Computed values

LDA predicts that PbZn2Se2Te (space group Immm, orthorhombic) (remark: doubtful: it includes the strain energy of another functional's geometry) has a ΔE_f of -0.3 eV per atom. HSEsol+SOC gives Nb4Ta3Mo2 (space group P-3m1, trigonal) a volume of 17 Å^3/atom. optB88-vdW predicts that TaRhCu4 (space group F-43m, cubic) (remark: without LO-TO splitting) has a highest optical phonon frequency at Γ of 402 cm-1. PET-MAD-S 1.6 (machine-learned potential) gives TaGeNi12Ga2 (space group I4/mmm, tetragonal) (-1.5% biaxial strain in the (001) plane) a strain energy per atom of 4.472 meV/atom and an average in-plane stress (σ_xx + σ_yy)/2 (tensile > 0) of -4.377 GPa. PET-MAD-S 1.6 (machine-learned potential) predicts that Ga4AlP2As3 (space group Imm2, orthorhombic) (-1.2% biaxial strain in the (010) plane) has a strain energy per atom of 3.014 meV/atom and an average in-plane stress (σ_xx + σ_yy)/2 (tensile > 0) of -1.882 GPa. r²SCANh gives C10H8Br2Cl2N2Pt (space group P-1, triclinic) (at 4 GPa) a calculated energy gap of 2.6 eV. PBEsol predicts that MgSnH6 (space group P312) has a single-crystal elastic constant C33 of 75.15 GPa, a single-crystal elastic constant C44 of 29.70 GPa, a Hill-averaged Poisson ratio of 0.203, a polycrystalline longitudinal sound velocity of 4.564 km/s, a speed of sound (shear waves, polycrystal) of 2.785 km/s and a θ_D from the mean sound velocity of 423.3 K. rVV10 predicts that C8H18As2O4 (space group C2/m, monoclinic) (at 1 GPa) has a volume of 10 Å^3/atom. PBEsol predicts that TeSe2 (space group P41212, tetragonal) has an E_onset (α = 10 μm⁻¹) of 0.993 eV, a reflectivity R(λ = 589 nm) of 61.40 %, a refractive index n (λ = 589 nm) of 4.138, a k at 589 nm of 4.060, a refractive index n (λ = 193 nm) of 1.291 and a k at 193 nm of 1.278. PBEsol gives AlScGe2O7 (space group C2, monoclinic) an effective mass of electrons of 0.42 m0. r2SCAN gives MoPt5Cu4 (space group P4/mmm, tetragonal) (+2% biaxial strain in the (001) plane) a lattice strain Δd/d_0 of the (001) planes of -3.177 %. DSH gives C6H8N2 (space group P21/c) (at 1.5 GPa) a calculated energy gap of 5.5 eV. MVS predicts that SnZnTe2 (space group P63mc, hexagonal) has a harmonic mean of the directional hole effective masses of 0.284 m0. WC gives Na2Li2ZrS2O2 (space group C2/m) a harmonic mean of the directional hole effective masses of 0.642 m0. MACE-MPA-0 (machine-learned potential) gives HfPbSi2O8 (space group P3) a volume of 21 Å^3/atom. HSE06 gives SnSeTe (space group C2/m, monoclinic) (+1% biaxial strain in the (100) plane, other dimensions held) (remark: doubtful: the average over energy may be far from the value at the Fermi level itself, and can even change the other way) an average DOS within approximately ±0.2 eV of the Fermi level of 0.299 states/eV per atom.